Q: What does hybrid DFT (HSE06) give for Pb3Te2Br2 (C2/m, No. 12) (under biaxial strain of -1.5% in the (001) plane)?
A: The onset of strong absorption (10 per μm) is 2.219 eV, the reflectance at 589 nm is 37.41 %, the refractive index at 589 nm is 4.135, the extinction coefficient at 589 nm is 0.239, the refractive index at 193 nm is 0.882 and the extinction coefficient at 193 nm is 1.362.

Task: estimate the DFT (r2SCAN) result for AgCuSO4 (I-4, No. 82).
Answer: onset of strong absorption (10 per μm) 3.672 eV, reflectance at 589 nm 10.65 %, refractive index at 589 nm 1.964, extinction coefficient at 589 nm 0.086, refractive index at 193 nm 2.078 and extinction coefficient at 193 nm 0.346

Task: estimate the r2SCAN0 result for Sr3Ga3Si2SbO14 (P321, No. 150).
Answer: onset of strong absorption (10 per μm) 7.335 eV, reflectance at 589 nm 6.217 %, refractive index at 589 nm 1.664, extinction coefficient at 589 nm 0.000, refractive index at 193 nm 1.859 and extinction coefficient at 193 nm 0.000

Task: estimate the DFT (PBEsol) result for silver pyrosilicate (P2/c, No. 13) (+1.5% strain applied along the [010] axis).
Answer: onset of strong absorption (10 per μm) 1.713 eV, reflectance at 589 nm 22.05 %, refractive index at 589 nm 2.598, extinction coefficient at 589 nm 0.622, refractive index at 193 nm 1.872 and extinction coefficient at 193 nm 0.988